According to r²SCAN, KOsF6 (R-3) has a largest single-site spin moment (m_max) of 2.285 μB.

At the PBEsol+U level, the (11-20) facet of rhombohedral CoHO2 (#166) (11.4-Å-thick slab) shows a largest single-site spin moment (m_max) of 3.105 μB.

At the r²SCAN level, a F_O center (site 1 of 4) in monoclinic CuO7P2Zn (#5) (substitution level 1/28) (remark: doubtful: the cell's symmetry or starting geometry may have kept it from a lower structure) shows a largest single-site spin moment (m_max) of 0.599 μB.

According to PBEsol+U, UGeO4 (I41/a) has a largest single-site spin moment (m_max) of 2.039 μB.